First-principles data

Crystal & Symmetry & System & Theory & Remark & Maximum magnetic moment per atomic site [μ_B] & Lowest site magnetic moment (largest moment taken as positive) [μ_B] & net total of the atom-resolved magnetic moments (10-atom cell) [μ_B] \\
\hline
OsSi & Pm-3m & free-standing 0.56 nm diameter [111] nanowire, 10 atoms per repeat, as Os5Si5 & r2SCAN & partly reconstructed from the ideal cut; magnetic here, unlike the bulk, perhaps spuriously; its moments gain little, and may vanish with more k-points & 0.81 & -0.09 & 2.00 \\